When Al on a lattice site next to Pt on a lattice site in diamond cubic elemental silicon in No. 227 (charge 0, spin 1/2, about C1 symmetry, nucleus: Pt with 3 Si at 2.34 to 2.35 Å and 1 Al at 2.44 Å, part of the defect, 2.35 Å from the atom with the most spin) is calculated with r2SCAN on HSE06 geometries (remark: transition-metal guests' couplings missed their lab check; the orbital term is left out, and may be large; in a test radical the isotropic part was over 25% off the all-electron value), the anisotropic ¹⁹⁵Pt hyperfine coupling constant b (A∥ = a + 2b) is 244 MHz.

When interstitial Pt in quartz (silicon dioxide) in No. 154 (charge +1, spin 1/2, about C2 symmetry, nucleus: Pt with 2 O at 2.05 Å, part of the defect and with the most spin) is calculated with r2SCAN on HSE06 geometries (remark: transition-metal guests' couplings missed their lab check; the orbital term is left out, and may be large; in a test radical the isotropic part was over 25% off the all-electron value), the anisotropic ¹⁹⁵Pt hyperfine coupling constant b (A∥ = a + 2b) is 277 MHz.